DFT results

crystal; symmetry; method; result
Ge3SiTi4Zr4; I4mm, No. 107; PET-OMAD-S (machine-learned potential); "isotropic shear modulus μ (Hill approximation) 53.21 GPa; E_VRH 138.9 GPa; highest Γ-point phonon frequency of the simulation cell 333.7 cm^-1; E_mix (ref. ZrTiSi and ZrTiGe, both P4/nmm) -0.043 meV atom⁻¹; Poisson's ratio (Hill) 0.305; longitudinal sound velocity vl (polycrystalline) 5.478 km s⁻¹"
ZnIn2Cl4; C2/m; optPBE-vdW; "isotropic shear modulus μ (Hill approximation) 6.75 GPa; E_VRH 17.51 GPa; Poisson's ratio (Hill) 0.297"
AgCo4Nb; F-43m, No. 216; PET-OMat-S (machine-learned potential); "isotropic shear modulus μ (Hill approximation) 70.94 GPa; E_VRH 186.8 GPa; stiffness matrix element C11 249.1 GPa; stiffness matrix element C12 129.8 GPa; stiffness matrix element C44 79.63 GPa; Poisson's ratio (Hill) 0.316"
CuRu; P4/mmm, No. 123; PET-OMAD-S (machine-learned potential); "isotropic shear modulus μ (Hill approximation) 43.55 GPa; E_VRH 122.7 GPa; stiffness matrix element C11 285.3 GPa; stiffness matrix element C12 269.6 GPa; stiffness matrix element C13 173.5 GPa; stiffness matrix element C33 258.9 GPa"